We ran DFT-r2SCAN on a Zn atom (bonded to 4 O; 3.69 Å from the defect) at interstitial H (charge -1; as a hydroxyl; nearest metals Zn at 2.6 Å, In at 2.7 Å, In at 2.7 Å, Zn at 2.9 Å and In at 2.9 Å) in amorphous indium gallium zinc oxide with an atomic ratio of In:Ga:Zn = 2:1:2 (remark: such values missed their lab check; a learned potential made the glass; it may ionize in a larger cell; metals trap two of the electrons, and in HSE06 such forms are almost never as stable as charge +1) and found that its quadrupole coupling C_Q of ⁶⁷Zn is -21.7 MHz and its field-gradient asymmetry η is 0.33. When a surface Rh atom (bonded to 9 Rh, and to C and Co of the adsorbate; 0.2 Å above the adsorbate-free surface's top heavy atom; one of 2 alike) beside reacted Co(CO)3(NO) (split into C2CoNO3 (on Rh) and CO (on Rh)) on adsorbate-free Rh (111) facet (at a coverage of 1.01/nm²) is calculated with r²SCAN on r²SCAN+rVV10 geometries (remark: other products may be lower), the Bader charge of Rh (ground state) is 0.01 e and the Bader charge of Rh (with the core hole, counting its charge) is -0.10 e. We ran r²SCAN+rVV10 on the band of the Si-O stretch of O bonded to Hf and Si (the lower in wavenumber of 2 such; one mode per cell) at the reacting site after the step O-H* + O-Hf(NEtMe)3* → (O)2Hf(NEtMe)2* + HNEtMe (earlier: Hf(NEtMe)4 binds at O-H and loses NEtMe as HNEtMe) on amorphous SiO₂ slab bearing 4.1 OH per square nanometer of surface (in-plane cell area of 1.5 nm²) (remark: such values missed their lab check in r2SCAN+rVV10; one small patch, and a learned potential made the glass; the product may have lower forms) and found that its harmonic wavenumber is 970 cm-1 and its harmonic wavenumber with D in place of H is 970 cm-1. When Mo5Ge3 (I4/mcm) (r2SCAN structure) is calculated with r²SCAN with spin–orbit coupling, the product ρλ of resistivity and mean free path (constant mean free path, along a) is 19.0 ×10⁻¹⁶ Ω m², the product ρλ of resistivity and mean free path (constant mean free path, along c) is 14.5 ×10⁻¹⁶ Ω m² and the product ρλ of resistivity and mean free path (constant mean free path, from the conductivity's mean over directions) is 17.2 ×10⁻¹⁶ Ω m². When the reaction SiHCl(g) + H* → SiH2Cl* (insertion in a surface bond) at a surface C atom on 4H-SiC (000-1) surface with all dangling bonds capped by H (A = 0.98 nm² per surface cell) is calculated with ωB97M-V//r²SCAN+rVV10 (remark: not checked against measurements), the activation barrier (from the adsorbed state) is 1.22 eV, the transition-state energy (relative to the separated reactants) is 0.89 eV, the reverse barrier is 3.39 eV and the overall barrier (largest rise from any state to a later one) is 1.22 eV. We ran r²SCAN-D4//ωB97X-D3(BJ) on the gas-phase dissociative electron attachment e⁻ + SiMe(NEt2) → SiMe + NEt2⁻ (remark: not checked against measurements) and found that its thermochemical threshold energy at 0 K is 3.12 eV. When gaseous SbFCl2⁺ (doublet, cation of: dichlorofluoroantimony) is calculated with ωB97X-D3(BJ), the harmonic wavenumber (mode 1 of 6 in ascending order) is 109 cm-1, the harmonic wavenumber (mode 2 of 6 in ascending order) is 161 cm-1, the harmonic wavenumber (mode 3 of 6 in ascending order) is 162 cm-1, the harmonic wavenumber (mode 4 of 6 in ascending order) is 412 cm-1, the harmonic wavenumber (mode 5 of 6 in ascending order) is 436 cm-1 and the harmonic wavenumber (mode 6 of 6 in ascending order) is 710 cm-1. When Ni-terminated δ-Ni₂Si(100) with As substituted for one Ni atom 4.4 Å below the surface (axes chosen so that b < a < c) is calculated with BEEF-vdW on rescaled rev-vdW-DF2 geometries (remark: the same calculation in rev-vdW-DF2 missed its lab check on pure metals; the clean slab may be magnetic), the substitution energy (As taken from gaseous AsH3 minus 3/2 H2, Ni returned to ferromagnetic solid Ni) is 2.03 eV. When an O atom (bonded to 3 Ga; 2.86 Å from the defect) at interstitial H (charge +1; as a hydroxyl; nearest metals Ga at 2.5 Å, Ga at 2.5 Å, Ga at 2.7 Å, Ga at 3.3 Å and Ga at 3.5 Å) in a-InGaO (In:Ga = 1:2) is calculated with DFT-r2SCAN (remark: such values missed their lab check; a learned potential made the glass), the quadrupole coupling C_Q of ¹⁷O is 5.22 MHz and the field-gradient asymmetry η is 0.78. When PdTl2 (I4/mcm) (r2SCAN structure) is calculated with PBEsol + Boltzmann transport with a constant relaxation time (remark: the same calculation in r2SCAN missed its lab check on Hall coefficients for a constant mean free path; the mean Hall coefficient's sign depends on the scattering that is assumed), the ordinary weak-field Hall coefficient at 295 K (negative if electron-like) (field along a) is 1.16 ×10⁻¹⁰ m³/C, the ordinary weak-field Hall coefficient at 295 K (negative if electron-like) (field along c) is -1.01 ×10⁻¹⁰ m³/C and the ordinary weak-field Hall coefficient at 295 K (negative if electron-like) (averaged over directions) is 0.438 ×10⁻¹⁰ m³/C. When a Ga atom (bonded to 4 O; 3.02 Å from the defect) at an O vacancy (charge +2; the missing O was bonded to 1 In, 1 Ga and 2 Zn; nearest metals In at 2.4 Å, Zn at 2.5 Å, Zn at 2.8 Å, Ga at 3.0 Å and Ga at 3.3 Å) in amorphous indium gallium zinc oxide with an atomic ratio of In:Ga:Zn = 1:3:2 is calculated with LAK on r²SCAN geometries (remark: such values missed their lab check; a learned potential made the glass), the quadrupole coupling C_Q of ⁷¹Ga is 22.3 MHz. When atomic H adsorbate/Ru(10-15) system is calculated with r²SCAN+rVV10//rev-vdW-DF2 (remark: the same calculation in rev-vdW-DF2 missed its lab check), the formation energy (against H2(g)) is -0.76 eV. When an isolated system of one neutral selenium atom and one neutral osmium atom (lowest-energy state found, μ > 0 for Os(δ+) polarity) is calculated with scalar-relativistic r²SCAN, the dipole moment (0.35 Å apart) is -1.11 D, the dipole moment (0.4 Å apart) is 0.65 D, the dipole moment (0.45 Å apart) is -1.37 D, the dipole moment (0.5 Å apart) is -4.28 D, the dipole moment (0.6 Å apart) is -3.76 D and the dipole moment (0.7 Å apart) is -3.10 D. When a substitutional platinum impurity at the nickel site in Ni1 Si2 (#225) is calculated with RPBE + defect scattering theory (remark: not checked against measurements; the real crystal may never be dilute in its defects), the residual resistivity in the dilute limit is 3.77 μΩ cm per at.%. When MoO2Cl2 adsorbed on a full inhibitor layer of butylamine (bound by BuNH2 → C4H11N*; 1.7 per nm²), less one molecule per cell, on a-Si₃N₄ with 4.3 NH₂/nm² and 4.3 NH/nm² (A = 1.16 nm² per cell) is calculated with r²SCAN+rVV10 (remark: not checked against measurements; one patch of a glass that a learned potential made; the slab has a lower form), the molecular adsorption energy (negative if bound) is -1.69 eV. We ran r²SCAN+rVV10 with HSE06 band edges + a hydrogenic model with r²SCAN's band mass on a substitutional lithium impurity at the indium site in zinc-blende InP (#216) and found that its transition level above valence band (0/-1) is 0.04 eV, its transition level below conduction band (0/-1) is 1.37 eV, its transition level above valence band (-1/-2) is 0.18 eV and its transition level below conduction band (-1/-2) is 1.24 eV. When the Al(CH₃)Cl* fragmentation step giving AlCl* + CH₃* on a RhAl(110) slab with an Al/Rh mixed termination is calculated with r²SCAN+rVV10//rev-vdW-DF2 (remark: this method puts whole depositions too far uphill), the reaction energy (each species adsorbed separately) is -0.09 eV. When H⁺ fragment ion production via e⁻ + NH₂ → NH + H⁺ + 2e⁻ in the gas phase is calculated with r²SCAN-D4//ωB97X-D3(BJ) (remark: not checked against measurements), the thermochemical threshold energy at 0 K is 17.56 eV. When a vacuum-separated HfO₂ (100) slab containing 6 cation planes and constructed from the nonpolar orthorhombic structure (space group Pbcn) (indexed with a = 4.9 Å, b = 5.7 Å, c = 5.2 Å, clean slab biaxially strained by +3%) is calculated with LDA on r²SCAN+rVV10 geometries (remark: not checked against measurements), the surface energy (mean of both faces, relative to the equally strained crystal) is 1.8 J/m2, the energy relative to the bulk monoclinic (P21/c) phase without strain is 841.9 meV per cation, the energy of the equally strained crystal that it was cut from relative to the bulk monoclinic (P21/c) phase without strain is 242.5 meV per cation and the magnitude of the difference between its faces' vacuum levels is 0.00 eV. We ran HSE06 on r²SCAN geometries on cleavage along the (11-20) plane of Ge1 Te1 (#160) (polar rhombohedral structure, cut between atomic planes 2.09 Å apart, with Ge and Te outermost on both sides) (remark: not checked against measurements) and found that its relaxed work of separation (both faces together, in the 1×1 cell) is 0.679 J/m². When the gas-phase dissociative electron attachment e⁻ + CFCl → CCl⁻ + F is calculated with ωB97M-V//ωB97X-D3(BJ) (remark: not checked against measurements), the thermochemical threshold energy at 0 K is 3.86 eV. We ran DFT-r2SCAN on an O atom (neighbours Zn at 1.86 Å (which has 4 O), Zn at 1.90 Å (5 O), Zn at 1.92 Å (4 O)) in amorphous indium gallium zinc oxide with an atomic ratio of In:Ga:Zn = 1:3:6 (quenched sample no. 1, free of defects) (remark: not checked against measurements; a learned potential made the glass) and found that its initial-state O 1s binding-energy shift (relative to its element's mean in the defect-free film) is -0.86 eV. When an O atom (bonded to 2 Si at 1.61 to 1.65 Å with an angle of 152°; 4.2 Å from the defect's centre; 0.9 Å into the amorphous SiO2 from the interface) at interstitial H (charge -1; 0.6 Å into the amorphous SiO2 from the interface) in a stack of SiO2 on Si(111) is calculated with PBEsol ΔSCF on HSE06 geometries (remark: atoms' shifts narrowly missed their lab check; one small model of the interface; a lower structure may be missing), the core-level O 1s binding-energy shift (relative to the same atom without the defect) is -0.33 eV, the initial-state part of the O 1s shift (relative to the same atom without the defect) is -0.33 eV and the final-state (screening) part of the O 1s shift (relative to the same atom without the defect) is 0.00 eV. We ran ωB97X-D3(BJ) on the product complex of the gas-phase protolysis Co(acac)2 + HCl → Co(acac)Cl + Hacac (quartet; Hacac: acetylacetone (enol), acac: acetylacetonate) and found that its H-O distance (bond that the reaction forms) is 1.00 Å and its H-O Mayer bond order (bond that the reaction forms) is 0.90.